Crystal & Symmetry & Case & Functional & Remark & Result & lab value \\
\hline
Ag2InO2 & R-3m, #166 & - & r²SCAN & - & density 8.45 g/cm³; energy above competing phases 79 meV/atom; cohesive energy 3.68 eV/atom; states at Fermi level 0.09 per eV per atom & - \\
LiInTe2 & P-4m2, #115 & - & HSE & - & theoretical least direct gap 1.69 eV & LiInTe2 (tetragonal, I-42d): band gap = 1.5 eV (direct) \\
SrBON & R3c, #161 & (11-20)-oriented surface & DD-RSH-CAM, as a correction to r2SCAN & a learned potential puts a cut that couldn't be used 0.16 J/m² lower & electron affinity by DD-RSH-CAM -2.54 eV; ionisation energy by DD-RSH-CAM at the most stable face 3.37 eV & - \\
In3Al7Sb10 & Cm & (010) surface & r2SCAN+rVV10 & - & surface energy 0.6 J/m² & - \\
Ga2Ge2O7 & C2/c, #15 & carriers: electrons & HSE06 with spin-orbit coupling where it matters, over all directions & - & mean electron effective mass 0.33 electron masses & - \\
CO2 & Cmce & - & r²SCAN & - & electronic permittivity by r2SCAN 2.01 & - \\
Cu6ZnO8 & Fm-3m, #225 & (110)-oriented surface & r²SCAN & - & surface energy 0.9 J/m² & - \\
ZnBeGe2N4 & I-4, #82 & - & HSE & - & theoretical least direct gap 3.86 eV; theoretical band gap with spin-orbit coupling 3.86 eV & - \\